Computed values

cubic Cu (copper) [Fm-3m] (in shear on (111) along [1-10], other stresses relaxed) was studied in r2SCAN, where its strain along the plane normal under 17.5% shear equals 0.2 %.

Within rev-vdW-DF2, the band of the symmetric C-H stretch of CH3 bonded to Si (the lower in wavenumber of 2 such; one mode per cell) at the reacting site after the step SiMe2(NMe2)2 → SiMe2(NMe2)* + NMe2* on adsorbate-free monoclinic HfO₂(-111) (1.3 nm² cell) (remark: the product may have lower forms) is found to have an average bond length for the stretching mode of 1.107 Å.